First-principles data

Crystal, Symmetry, Case, Theory, Remark, Energy of substitution [eV]
Mg2SSe, "I-4m2, #119", "phosphorus atom occupying a sulfur lattice site (PS), on 1 of 8 sublattice sites", PET-OMat-S (machine-learned potential), -, 2.85
2H-carborundum, "P63mc, #186", "arsenic atom occupying a carbon lattice site (AsC), on 1 of 24 sublattice sites", PBEsol+D3(BJ), doubtful: it includes the strain energy of another functional's geometry, 4.11